{"compound": "tantalum heminitride", "space_group": "P-31m, no. 162", "system": "S at a vacancy trap on the N sublattice, the lowest of the inequivalent N sites", "method": "r2SCAN+rVV10 on rescaled r2SCAN geometries", "remark": "not checked against measurements; the lowest interstitial has a host atom off its site, which may take a high barrier to reach; in the undisturbed crystal it would dissolve less, bind to vacancies more strongly and perhaps move faster", "log10 of the vacancies per host atom needed to trap half of the S (100 °C)": -36.3, "log10 of the vacancies per host atom needed to trap half of the S (400 °C)": -20.2, "log10 of the vacancies per host atom needed to trap half of the S (800 °C)": -12.7}